compound	system	functional	remark	result
clean (0001) surface of ruthenium	surface Ru atom (bonded to 9 Ru, and to C of the adsorbate; level with the adsorbate-free surface's top heavy atom; one of 2 alike) beside reacted W(CO)6 (split into C5O5W (on Ru) and CO (on Ru)), θ = 0.99 nm⁻²	r2SCAN ΔSCF on r2SCAN+rVV10 geometries	its lab check passed, but had no case like this; other products may be lower	Ru 3d5/2 core-level binding energy relative to E_F (calibrated against one experimental peak) 279.59 eV; ΔE_B(Ru 3d5/2) relative to the substrate line -0.41 eV; Ru 3d5/2 XPS shift due to initial-state effects, measured from the substrate's own peak -0.35 eV; final-state (screening) contribution to the Ru 3d5/2 binding energy shift from the substrate line -0.06 eV
bare RuAl(110)	surface Ru atom (bonded to 6 Al and 4 Ru, and to 2 C of the adsorbate; 0.2 Å above the adsorbate-free surface's top heavy atom; one of 2 alike) beside intact adsorbed aniline, coverage 1.00 per nm²	RPBE ΔSCF on r2SCAN+rVV10 geometries	its lab check passed, but had no case like this; its calibration, in a metal, may not carry over	Ru 3d5/2 core-level binding energy relative to E_F (calibrated against one experimental peak) 278.91 eV